formula; space group; system; theory; remark; result
α-SiO2 (cristobalite) (101) functionalized with 4.9 NH2 groups per nm²; -; etch step (*O)3SiF + HF(g) + H2O(g) → (*O)2SiF2 + *OH + H2O(g) (HF breaking the Si-O back bond, with H2O as the proton's relay), 1.63 nm² slab model; HSE06-D3(BJ)//r2SCAN+rVV10; "not checked against measurements; the surface is metastable, as it has a lower form"; "reaction energy from separated reactants to separated products 0.17 eV; reaction energy from separated reactants to separated products at the most favorable site found -0.37 eV; ΔE_rxn from isolated reactants to adsorbed products (before desorption) -0.29 eV"
tBuOH adsorbed on bare monoclinic ZrO2(-111); -; coverage 0.75 × 10¹⁴ cm⁻², molecular state; RPBE-D3//r2SCAN+rVV10; at best metastable, as a reacted form is lower in r2SCAN+rVV10; electronic adsorption energy ΔE_ads, exothermic negative -1.28 eV
clean (001)-oriented monoclinic HfO2 surface; -; "O atom (bonded to C and Si; one of 2 alike) of intact adsorbed Si(OEt)4, at a coverage of 0.95/nm²"; PBEsol ΔSCF on r2SCAN+rVV10 geometries; "not checked against measurements; the surface is metastable, as it has a lower form; partly dissociated, with a bond stretched by over 18%; at best metastable, as a reacted form is lower"; binding-energy shift ΔEb of the O 1s photoelectron line from that of O bound to C and Si in gaseous tetraethyl orthosilicate (TEOS) 0.05 eV
tetragonal TiAl (titanium monoaluminide); P4/mmm; randomly placed interstitial N atoms, 5.9 defects per 100 lattice sites, static lattice, directionally averaged; r2SCAN + Kubo-Greenwood on PBEsol geometries; not checked against measurements; "residual electrical resistivity 53.2 uOhm cm; specific residual resistivity of the defects ρ0/c 9.0 μΩ cm per % of sites"
tetragonal HfSiO4 (hafnium(IV) silicate); I41/amd; silicon on the hafnium site adjacent to silicon on the hafnium site, charge +1, spin 1/2, about C1 symmetry, nucleus: Si with 4 O at 1.61 to 1.70 Å, 1.7 Å from the atom with the most spin; HSE06 hybrid DFT; the isotropic part lacks core polarization; "²⁹Si A-tensor principal component of least magnitude 30.8 MHz; ²⁹Si principal hyperfine coupling constant (intermediate in magnitude) 33.5 MHz; ²⁹Si principal hyperfine coupling constant of largest magnitude 34.3 MHz"
rock salt AlN with C on 4.17% of the anion sites and O on 4.17% of the anion sites; -; Al48C2N44O2 periodic cell, no epitaxial constraint, relaxed lattice; DFT-LDA; the same calculation in r2SCAN+rVV10 missed its lab check; energy relative to the wurtzite-type (B4) structure 186.7 meV per formula unit
(110)-oriented silicon in which every top surface atom carries one H atom; -; etch step (*Si)(*SiH)2Si(OCH3) + HCl(g) → (*Si)(*SiH)SiCl(OCH3) + *SiH2 (HCl breaking the Si-Si chain bond), 1.25 nm² slab model; HSE06-D3(BJ)//r2SCAN+rVV10 with a ωB97M-V cluster correction; not checked against measurements; "initial-state adsorption energy Ead (negative for binding) -0.20 eV; energy of reaction (infinitely separated reactants to product) 0.15 eV"
In-Zn-O in the amorphous phase (In:Zn at. ratio 2:1); -; "In atom (bonded to 5 O; 3.22 Å from the defect) at interstitial H (charge +1; as a hydroxyl; nearest metals Zn at 2.3 Å, In at 2.6 Å, In at 2.7 Å, In at 2.7 Å and In at 2.8 Å)"; LAK on r2SCAN geometries; "such values missed their lab check, which had only other elements; a learned potential made the glass; the structure isn't a minimum in HSE06"; ¹¹⁵In C_Q -141 MHz
H/Al3Ta(110) (adatom, Al-terminated surface, preadsorbed Br at 7.2 nm⁻²); -; lateral cell area: 1.4 nm²; rev-vdW-DF2; "the surface itself rearranges; the layer has a lower arrangement that the search missed; may include a further rebuilding of the surface"; "net charge of the adsorbed species by Bader analysis -0.60 e; work-function difference between the surface with and without the adsorbate -0.06 eV; highest unscaled harmonic adsorbate frequency ω_max 1610 1/cm"
the reaction Al(CH3CH(CH2)CH3)* → Al* + CH3CH(CH2)CH3* on Al/Cu-terminated θ-CuAl2(101); -; -; harmonic transition-state theory on optB88-vdW//rev-vdW-DF2; the same calculation in rev-vdW-DF2 missed its lab check on barriers; "lg(k_fwd/s⁻¹) at 200 °C 4.3; lg(k_fwd/s⁻¹) at 300 °C 5.7; lg(k_fwd/s⁻¹) at 400 °C 6.7; log10 of the reverse rate coefficient in s⁻¹ per surface site at 300 °C, for unit coverages of the reacting species 6.3"
reaction Si(CH3)3(OCH(CH2N(CH3)2)(CH3))* → dmap* + Si(CH3)3* on Ni(111); -; dmap: 1-dimethylamino-2-propoxide; r2SCAN+rVV10//rev-vdW-DF2; the same calculation in rev-vdW-DF2 missed its lab check; "activation energy from the adsorbed reactant 1.18 eV; Ea,app (from the gas-phase reactant) -0.57 eV"
an extra N atom in amorphous Ru37Ta37N26; -; in one cell, at the most stable site, with nearby atoms Ta 2.05, Ta 2.05, Ta 2.09, Ru 2.17 Å away; r2SCAN meta-GGA; a learned potential made the glass; "net Bader charge of the nitrogen atom -1.45 e; approximate partial volume of N 0.8 Å³; maximum host-atom displacement (Ta atom) 0.38 Å"